Calculations on Ag2V3S6Te [No. 189] (uniaxially strained by -2.4% along [1-100]) with MS2 yield an electronic DOS in a window of about ±0.4 eV centered on the Fermi energy of 0.434 states/eV per atom. Calculations on AuIn [No. 156] (-2% equibiaxial strain in (0001)) with GGA-PBE yield an electronic DOS in a window of about ±0.4 eV centered on the Fermi energy of 0.338 states/eV per atom, a strain energy Es of 2.207 meV atom⁻¹ and an average in-plane normal stress (+ tensile, − compressive) of -0.783 GPa. With LAK, we obtain for Ag3CdNiSe4 [No. 215] (spin-restricted) an electronic DOS in a window of about ±0.4 eV centered on the Fermi energy of 0.754 states/eV per atom. Calculations on Co9Al2Ge [No. 164] with GGA-PBEsol yield an electronic DOS in a window of about ±0.4 eV centered on the Fermi energy of 1.478 states/eV per atom, a spin polarisation in the vicinity of the Fermi level of -64.16 % and a highest spin magnetic moment among all atomic sites of 1.216 μ_B. With r2SCAN+rVV10, we obtain for Ba2MnHgS4 [P4/mmm] (spins ferromagnetic) an electronic DOS in a window of about ±0.4 eV centered on the Fermi energy of 0.181 states/eV per atom, a spin polarisation in the vicinity of the Fermi level of -45.73 % and a highest spin magnetic moment among all atomic sites of 4.104 μ_B. With rev-vdW-DF2, we obtain for NbW3S8 [No. 8] (uniaxially strained by -2% along [010]) an electronic DOS in a window of about ±0.4 eV centered on the Fermi energy of 0.326 states/eV per atom, a strain energy Es of 5.207 meV atom⁻¹ and a tension-positive uniaxial stress of -4.532 GPa. With GGA-PBE, we obtain for In10GaSn [No. 5] (+1.2% equibiaxial strain in (001)) an electronic DOS in a window of about ±0.4 eV centered on the Fermi energy of 0.484 states/eV per atom and an average in-plane normal stress (+ tensile, − compressive) of 0.183 GPa. With GGA-PBEsol, we obtain for Ga3Al3N3As2P [No. 157] (-3.6% equibiaxial strain in (0001)) an electronic DOS in a window of about ±0.4 eV centered on the Fermi energy of 0.167 states/eV per atom, a strain energy Es of 27.64 meV atom⁻¹ and an average in-plane normal stress (+ tensile, − compressive) of -7.584 GPa.